Calculated properties

At the DFT-PBEsol level, AgNi2Sn [Fm-3m] shows an enthalpy of formation of -0.10 eV atom⁻¹.
According to DFT-r2SCAN, Mo2 Ta1 [#164] has an enthalpy of formation of -0.12 eV atom⁻¹.
According to DFT-PBEsol, C1 N1 Zr2 [#166] has an enthalpy of formation of -1.48 eV atom⁻¹.
At the DFT (LDA) level, Al2 N1 P1 [#156] shows an enthalpy of formation of -0.81 eV atom⁻¹.